With PBEsol, we obtain for a neutral Ga-on-Ag antisite in Ag6InGa8 (R-3) (30-atom cell, from the pure elements) (remark: doubtful) a defect formation energy of 0.22 eV.

With r2SCAN, we obtain for a neutral Cu-on-Ti antisite defect (8-fold site) in rhombohedral Ti3Co4Cu (#166) (32-atom cell, μi = μi(pure element)) a defect formation energy of 1.04 eV.